First-principles data

At the LDA level, the perovskite polymorph of PbTiO3 ((111) film, in-plane biaxial strain of +2%, s.g. Cm, pseudocubic lattice vectors a ≤ b ≤ c, one domain, T = 0 K, at fixed strain) (remark: the same calculation in r2SCAN+rVV10 missed its lab check; the cell is polar, so this may be a frozen ferroelectric's response; r2SCAN+rVV10 missed a lab check of how strain shifts anatase's soft mode) shows an electric-field-induced polarisation at 1 MV/cm along the softer of the two film-normal directions of 19.32 μC cm⁻² and an out-of-plane W_st at 1 MV/cm (softer field polarity) of 10.23 J/cm³.